Computed values

According to rev-vdW-DF2, HfTaGa (Ima2) has a calculated band gap of 0.00 eV.
At the hybrid DFT (HSE06) level, HgZnSeS (#9) (uniaxially strained by +2.4% along [010]) shows a longest distance from Hg to its first shell of neighbours of 2.668 Å and a mean transverse strain of -0.782 %.
According to SCAN, Mo3CP2 (R32) has a volume of 13.0 Å³/atom.
According to hybrid DFT (HSE06), NaSrScF6 (P312) (remark: doubtful: two programs disagree under PBEsol) has a mean distance to the nearest neighbour of 2.099 Å and a mean distance from the Sc site to its 6 nearest neighbours of 2.022 Å.
At the DFT (r2SCAN) level, In4PAs3 (Pmm2) shows a volume of 27.8 Å³/atom.
At the WC level, ZrVN (#156) shows a density of states within about 0.2 eV of the Fermi level of 0.591 states/eV per atom and a mean Fermi velocity of 2.064 10⁵ m/s.
At the PET-MAD-S 1.6 (machine-learned potential) level, La6Te4SO (#12) (remark: without LO-TO splitting) shows a top optical phonon of 241 cm-1.
At the HSE12 level, Pd2RhAl3 (#164) shows a calculated band gap of 0.00 eV.
According to DFT (LDA), SnPtSe4 (#10) has an energy of formation of -0.19 eV/atom.
At the DFT (LDA) level, Mg2PbSnTe4 (#10) shows a calculated band gap of 0.00 eV.
According to vdW-DF-cx, BBr3 (#176) (P = 2 GPa) has a lowest optical phonon at the zone centre (negative if imaginary) of 50.42 cm⁻¹.
At the DFT-PBEsol level, SnGeSe4 (#5) shows a volume of 28.7 Å³/atom.